When tetragonal W$_{2}$Mo (I4/mmm, tetragonal) is calculated with PBE, the density of states within about 0.2 eV of the Fermi energy is 0.514 states/eV per atom and the Fermi velocity averaged over the Fermi surface is 7.286 10⁵ m/s.

We ran PBE on rhombohedral AsBrCd₂ (R3̄m) and found that its density of states within about 0.2 eV of the Fermi energy is 0.217 states/eV per atom and its Fermi velocity averaged over the Fermi surface is 5.733 10⁵ m/s.

When TaVH (Cm) (-3% biaxial strain in the (001) plane) is calculated with optB88-vdW, the density of states within about 0.2 eV of the Fermi energy is 0.611 states/eV per atom, the Fermi velocity averaged over the Fermi surface is 4.372 10⁵ m/s, the strain energy is 14.24 meV/atom and the ⟨σ$_{∥}$⟩ (tension positive) is -7.575 GPa.

We ran PBEsol on orthorhombic Sr$_{2}$Cu$_{2}$SiGe (Pmm2, orthorhombic) ((001)-plane biaxial strain: +2%, cell clamped out of plane) and found that its density of states within about 0.2 eV of the Fermi energy is 0.568 states/eV per atom, its strain energy is 6.464 meV/atom and its ⟨σ$_{∥}$⟩ (tension positive) is 2.353 GPa.